First-principles data

r2SCAN+rVV10 predicts that Mo₂SiSe₂S₄ (P3̄m1) (temperature: 500) has a r2SCAN BTE lattice thermal conductivity along c at 500 K of 0.73 W/(m·K).